1. orthorhombic WOS (Cmmm), -1% uniaxial strain along [100]: PBE electronic DOS in a window of about ±0.2 eV centered on the Fermi energy 0.420 states/eV per atom, E(ε) − E(0) 1.761 meV atom⁻¹, σ (uniaxial, tension positive) -3.427 GPa
2. ZrHfGe2Si2 (C2): PBEsol electronic DOS in a window of about ±0.2 eV centered on the Fermi energy 0.312 states/eV per atom
3. TiSnSe4 (P2/m), -3% biaxial strain in the (100) plane, other dimensions held: r2SCAN+D3(BJ) electronic DOS in a window of about ±0.2 eV centered on the Fermi energy 0.213 states/eV per atom, E(ε) − E(0) 19.78 meV atom⁻¹, mean biaxial stress (tension positive) -4.536 GPa
4. hexagonal Co₃Si (P6₃/mmc), no spin: PBE electronic DOS in a window of about ±0.2 eV centered on the Fermi energy 1.075 states/eV per atom
5. orthorhombic Al₂Cu₅Ag (Amm2): RPBE (remark: doubtful: the k-mesh, or the interpolation on it, may be too coarse) electronic DOS in a window of about ±0.2 eV centered on the Fermi energy 0.309 states/eV per atom
6. BiMnO3 (R3m): rev-vdW-DF2 (remark: doubtful) electronic DOS in a window of about ±0.2 eV centered on the Fermi energy 0.140 states/eV per atom, spin polarization around the Fermi energy 85.41 %
7. monoclinic Ti₂ZrTaN₄ (C2/m), on the lattice of HfZrTi2N4: r2SCAN+D3(BJ) electronic DOS in a window of about ±0.2 eV centered on the Fermi energy 0.417 states/eV per atom
8. hexagonal Ga₂CdSiO₆ (P6̄m2), on the lattice of CdIn2SiO6: RPBE electronic DOS in a window of about ±0.2 eV centered on the Fermi energy 0.066 states/eV per atom